{"formula": "orthorhombic AlNi₂Nd₂ (001) surface", "sg": "Immm, No. 71", "case": "Nd termination above Ni₂Al", "xc": "r2SCAN", "electron work function [eV]": 2.2}
{"formula": "hexagonal TiLa₃Sb₅ (101̄1) surface", "sg": "P6₃/mcm, No. 193", "case": "TiSb₂ termination above La", "xc": "r²SCAN+rVV10", "electron work function [eV]": 4.3}
{"formula": "hexagonal Ir₃YB₂ (101̄1) surface", "sg": "P6/mmm, No. 191", "case": "half a layer of Ir termination above B", "xc": "r2SCAN", "electron work function [eV]": 4.2}
{"formula": "rhombohedral CaSc₃B₄O₁₂ (101̄1) surface", "sg": "R32, No. 155", "case": "O termination above O and Sc", "xc": "r2SCAN", "electron work function [eV]": 6.5}
{"formula": "orthorhombic Cu₃Ni (001) surface", "sg": "Cmmm, No. 65", "case": "2 Cu termination above NiCu", "xc": "r2SCAN", "electron work function [eV]": 4.7}
{"formula": "cubic SnZnZr₆ (211) surface", "sg": "Pm3̄, No. 200", "case": "2 Zr termination above Zr₂ZnSn", "xc": "r2SCAN", "electron work function [eV]": 3.6}
{"formula": "monoclinic Au₂PtRhBa₈ (001) surface", "sg": "P2/m, No. 10", "case": "2 Ba termination above 2 Ba and RhPt", "xc": "r2SCAN", "electron work function [eV]": 2.3}
{"formula": "tetragonal Cu₃Y₅ (100) surface", "sg": "P4/mmm, No. 123", "case": "half a layer of Y₂Cu₂ termination above Y₃Cu", "xc": "r2SCAN", "electron work function [eV]": 3.5}
{"formula": "monoclinic TiCr₂Te₄ (100) surface", "sg": "C2/m, No. 12", "case": "Te termination above Ti", "xc": "r²SCAN+rVV10", "electron work function [eV]": 5.2}
{"formula": "Cd2Sn2Sb3P", "sg": "C2", "case": "(110) surface, ending in Cd over Sb", "xc": "r²SCAN+rVV10", "electron work function [eV]": 3.5}
{"formula": "CsCl-type WTa (100) surface", "case": "half a layer of Ta termination above W", "xc": "r2SCAN", "electron work function [eV]": 3.6}
{"formula": "orthorhombic Zn₆TiSc₅ (001) surface", "sg": "Cmmm, No. 65", "case": "3 Zn termination above Sc₂Ti", "xc": "r2SCAN", "electron work function [eV]": 4.2}
{"formula": "tetragonal La₅Si₃ (001) surface", "sg": "I4/mcm, No. 140", "case": "2 La termination above LaSi₂", "xc": "r2SCAN", "electron work function [eV]": 2.9}
{"formula": "tetragonal GaZn₂RuBa (100) surface", "sg": "P4/mmm, No. 123", "case": "half a layer of BaZn termination above RuZnGa", "xc": "r2SCAN", "electron work function [eV]": 2.7}
{"formula": "tetragonal Co₂LaGe₂ (001) surface", "sg": "I4/mmm, No. 139", "case": "La termination above Ge", "xc": "r2SCAN", "electron work function [eV]": 2.2}
{"formula": "cubic antiperovskite Cu₃PdN (100) surface", "case": "PdCu termination above Cu₂N", "xc": "r2SCAN", "electron work function [eV]": 4.8}
{"formula": "tetragonal AuFe₂MnN (101) surface", "sg": "P4/mmm, No. 123", "case": "half a layer of MnFe termination above FeAuN", "xc": "r2SCAN", "electron work function [eV]": 3.8}
{"formula": "orthorhombic In₉Ni₄Pr₁₁ (110) surface", "sg": "Cmmm, No. 65", "case": "half a layer of Pr termination above PrIn", "xc": "r2SCAN", "electron work function [eV]": 3.0}
{"formula": "hexagonal InLu₂ (101̄0) surface", "sg": "P6₃/mmc, No. 194", "case": "half a layer of Lu termination above LuIn", "xc": "r2SCAN", "electron work function [eV]": 3.3}
{"formula": "trigonal GeSb₄Te₄ (101̄0) surface", "sg": "P3̄m1, No. 164", "case": "half a layer of GeTe₂ termination above Sb₂Te", "xc": "r²SCAN+rVV10", "electron work function [eV]": 4.5}
{"formula": "orthorhombic GaAg₃La₂ (010) surface", "sg": "Pmm2, No. 25", "case": "half a layer of LaAg₂ termination above LaAgGa", "xc": "r2SCAN", "electron work function [eV]": 3.0}
{"formula": "orthorhombic Al₄CuIrBa₂ (001) surface", "sg": "Amm2, No. 38", "case": "Ba termination above 2 Al and Cu", "xc": "r2SCAN", "electron work function [eV]": 1.6}
{"formula": "tetragonal Ag₂TbSi₂ (001) surface", "sg": "I4/mmm, No. 139", "case": "Si termination above Tb", "xc": "r2SCAN", "electron work function [eV]": 4.9}
{"formula": "half-Heusler RhThSb (111) surface", "case": "Sb termination above Rh", "xc": "r²SCAN+rVV10", "electron work function [eV]": 5.0}